According to PBEsol ΔSCF on r2SCAN+rVV10 geometries, a surface O atom (bonded to 2 Zr, and to Br of the adsorbate; 0.1 Å above the adsorbate-free surface's top heavy atom) beside reacted Br2 (split into Br (on Zr) and Br (on O and Zr)) on bare, unpassivated (-111) surface of the monoclinic polymorph of ZrO2 (coverage 0.75 per nm²) (remark: its lab check passed, but had no case like this; other products may be lower) has an EB(O 1s) (adsorbate-free surface E_vac = 0, calibrated to one experimental line) of 536.30 eV and a ΔBE(O 1s) vs. the substrate peak of 0.96 eV.
At the HSE06 ΔSCF on r2SCAN+rVV10 geometries level, an O atom (bonded to C, and to Al of the surface; O-C 1.17 Å, O-surface Al 2.05 Å; one of 2 alike) of intact adsorbed dicobalt hexacarbonyl tert-butylacetylene on bare α-Al2O3(0001) (coverage 0.73 per nm²) (remark: its lab check passed, but had no case like this; a bond of the surface opens; less sure, as electrons probably drifted into a level that the hole pulls down) shows an EB(O 1s) (adsorbate-free surface E_vac = 0, calibrated to one experimental line) of 539.67 eV and a ΔBE(O 1s) vs. the substrate peak of 4.43 eV.
At the HSE06 ΔSCF on r2SCAN+rVV10 geometries level, an O atom (in ClH2NOV; bonded to V; accepting 2 H bonds from O) of the adsorbed product of the step O-VOCl2* + NH3 → O-VOCl(NH2)* + HCl (earlier: VOCl3 binds at O-H and loses Cl as HCl) on α-cristobalite SiO2(101) with 4.9 single silanols per nm² (coverage 0.61 per nm²) (remark: its lab check passed, but had no case like this; the product may have lower forms) shows an EB(O 1s) (adsorbate-free surface E_vac = 0, calibrated to one experimental line) of 537.41 eV and a ΔBE(O 1s) vs. the substrate peak of -0.54 eV.
At the PBEsol ΔSCF on r2SCAN+rVV10 geometries level, a surface O atom (bonded to 2 Hf, and to C of the adsorbate; level with the adsorbate-free surface's top heavy atom) beside intact adsorbed HCOOH on bare monoclinic HfO2(001) (coverage 0.95 per nm²) (remark: its lab check passed, but had no case like this; the surface is metastable, as it has a lower form; at best metastable, as a reacted form is lower; a bond of the surface opens) shows an EB(O 1s) (adsorbate-free surface E_vac = 0, calibrated to one experimental line) of 537.57 eV and a ΔBE(O 1s) vs. the substrate peak of 1.38 eV.
According to r2SCAN ΔSCF on r2SCAN+rVV10 geometries, an O atom (in C3H7AlO; bonded to C and Al) of the adsorbed product of the step O-H* + O-AlMe(OiPr)* → (O)2Al(OiPr)* + CH4 (earlier: AlMe2(OiPr) monomer binds at O-H and loses Me as CH4) on hydroxylated hexagonal La2O3(0001), with 10.0 OH per nm² (coverage 0.83 per nm²) (remark: its lab check passed, but had no case like this; one of several forms of this termination; the surface is metastable, as it has a lower form; the product may have lower forms; a little less sure, as it converged slowly) has an EB(O 1s) (adsorbate-free surface E_vac = 0, calibrated to one experimental line) of 534.98 eV.
At the PBEsol ΔSCF on r2SCAN+rVV10 geometries level, a surface O atom (bonded to H and Zn, and to Si of the adsorbate; donating an H bond to O; 0.5 Å above the adsorbate-free surface's top heavy atom) beside intact adsorbed SiMe2(NMe2)2 on (0001)-oriented wurtzite-phase ZnO, surface-hydroxylated to 5.6 bridging OH groups/nm² (coverage 0.92 per nm²) (remark: its lab check passed, but had no case like this; the slab has an unscreened polarization field; the slab's own field lowers the top's lines by roughly 0.2 eV against the substrate's; a bond of the surface opens) shows an EB(O 1s) (adsorbate-free surface E_vac = 0, calibrated to one experimental line) of 534.57 eV and a ΔBE(O 1s) vs. the substrate peak of 1.05 eV.
At the r2SCAN ΔSCF on r2SCAN+rVV10 geometries level, a surface O atom (bonded to 2 H and Ga; donating an H bond to Br; 0.2 Å below the adsorbate-free surface's top heavy atom) beside reacted HBr (split into Br (on Ga) and H (on O)) on hydroxylated β-Ga2O3(010), with 5.8 terminal OH and 5.8 bridging OH per nm² (coverage 0.73 per nm²) (remark: its lab check passed, but had no case like this; other products may be lower) shows an EB(O 1s) (adsorbate-free surface E_vac = 0, calibrated to one experimental line) of 539.36 eV, a ΔBE(O 1s) vs. the substrate peak of 3.62 eV, an initial-state component of the O 1s binding energy shift with respect to the substrate line of 2.13 eV and an O 1s XPS shift due to final-state effects, measured from the substrate's own peak of 1.49 eV.